crystal  space group  case  theory  residual resistivity ρ_0 [μΩ·cm]  concentration-normalised residual resistivity of the defects [μΩ cm per % of sites]
AlNi  Pm-3m, #221  random distribution of Si on the Al sublattice, c = 6.1/100 per lattice site, or 12% relative to Al sites only, static ions, directional average  PBEsol + Kubo-Greenwood  3.5  0.57